| Compound | Symmetry | Case | Functional | Remark | Result |
|---|---|---|---|---|---|
| amorphous Al2O3 with 7.2 OH per 100 Å² of surface | - | reaction Mo(CO)6 → Mo(CO)5* + CO at a full inhibitor layer of iodoethane (bound by EtI + H* → C2H5* + HI; 4.5 per nm²), 1.11 nm² supercell, gas pressure 10 Pa | transition-state theory on HSE06-D3(BJ)//r²SCAN+rVV10 | not checked against measurements; no saddle was found; one patch of a glass that a learned potential made; the products lie above the transition state; the slab has a lower form; with estimated vibrations | log10 of the reaction probability per surface collision at 250 °C -19.3 |
| N-doped amorphous In-Zn-O (one N_O, In:Zn = 1:1) | - | O site originally coordinated by three Zn (1.93, 1.95, 2.18 Å) and one In (2.05 Å) | DFT-HSE06 | a learned potential made the glass; not checked against measurements, and a related check on crystals missed; the RPA puts such levels lower in energy; one site in one model | Ec − ε(1+/1-) 0.39 eV |
| H-passivated Si(100)-2×1 with each dimer atom bonded to one H | - | reaction SiH4 → SiH3* + H* (opening one of the surface's Si-Si bonds), 1.18 nm² supercell, gas pressure 10 Pa | transition-state theory on optB88-vdW//r²SCAN+rVV10 | r2SCAN+rVV10 missed its lab check on sticking probabilities | log10 of the site-normalized net reaction rate in s⁻¹ at 150 °C, with competing channels neglected -21.8; log10 of the site-normalized net reaction rate in s⁻¹ at 250 °C, with competing channels neglected -17.1; log10 of the site-normalized net reaction rate in s⁻¹ at 350 °C, with competing channels neglected -13.9; log10 of the site-normalized net reaction rate in s⁻¹ at 450 °C, with competing channels neglected -11.6 |
| AlBr2Cl_ad → AlBr2_ad + Cl_ad on Al-terminated γ-TiAl (110) | - | - | rev-vdW-DF2 | this method puts whole depositions too far uphill | ΔrE for separately adsorbed species 0.11 eV |
| ZrO2 (polar orthorhombic, No. 29) doped with Ba and Ta on 3.12% and 6.25% of the cation sites respectively | - | zero stress, single Zr29Ta2BaO64 SQS, single domain, axis 1 ∥ long axis, axis 3 ∥ P (fluorite reference) | DFT-HSE06 | not checked against measurements | stiffness coefficient C44 84 GPa; stiffness coefficient C55 75 GPa; stiffness coefficient C66 113 GPa |
| IGZO (InGaZnO4) | P2/m | gallium–lithium defect pair (Ga_Zn–Li_Zn), Ga and Zn ordered in rows, charge 0, atom: Li with 5 O at 1.93 to 2.46 Å, part of the defect | r²SCAN ΔSCF | such values missed their lab check, which had only other elements | Li 1s BE shift referenced to the lithium-on-zinc defect with charge -1 0.41 eV; Li 1s initial-state CLS vs. Li_Zn (q = -1) 0.41 eV; final-state component of the Li 1s CLS (vs. Li_Zn with q = -1) 0.00 eV |
| the gas-phase dissociative electron attachment e⁻ + ZnCl(acac) → Zn(acac) + Cl⁻ | - | acac: acetylacetonato | ωB97M-V//ωB97X-D3(BJ) | not checked against measurements | thermodynamic threshold energy at 0 K 1.04 eV |
| ordered Ge0.25Si0.75 | P-4m2 | scandium incorporated on the germanium sublattice, chemically ordered alloy | r²SCAN with HSE06 band edges | this method missed its lab check | max. stable charge state q 1 e; lower end of the stable charge-state range -1 e |
| amorphous Si3N4 with 4.3 NH2 and 4.3 NH per nm² | - | reaction [C2F3O2]* + MoCl5 → Cl* + [C2F3O2]MoCl4 at a full inhibitor layer of CF3COOH (bound by CF3COOH + NH2* → C2O2F3* + NH3; 3.4 per nm²), 1.16 nm² cell | r²SCAN+rVV10 | one patch of a glass that a learned potential made; the slab has a lower form | Mo–O distance between the reacting atoms in the transition state 2.28 Å; Cl–Si distance between the reacting atoms in the transition state 2.45 Å; Mo–Cl distance between the reacting atoms in the transition state 2.37 Å; O–Si distance between the reacting atoms in the transition state 2.18 Å |
| *AlBr3 → *AlBr2 + *Br over Mo(111) | - | - | harmonic transition-state theory on RPBE//rev-vdW-DF2 | - | log10 kf(200 °C) in s⁻¹ 11.0; log10 kf(300 °C) in s⁻¹ 11.3; log10 kf(400 °C) in s⁻¹ 11.5; log₁₀(k_−1/s⁻¹), reverse step, per site with θ = 1 for each reacting adsorbate, T = 300 °C 7.6; log10 of the reaction probability per incident gas molecule at 300 °C 0.0 |
| clean monoclinic HfO2(-111) surface after O-to-S exchange at 0.8 sites per nm² | - | surface area of 1.31 nm² per cell | HSE06//r²SCAN+rVV10 | - | ΔE_vac vs. the unmodified surface (referenced to the potential deep in the slab) 0.26 eV |
| bare Pt(111) | - | MoF6 adsorbed, 1.07 nm² cell | r²SCAN+rVV10 | a structure isn't fully relaxed; its electronic state is in doubt | molecular adsorption energy (negative if bound) -0.64 eV |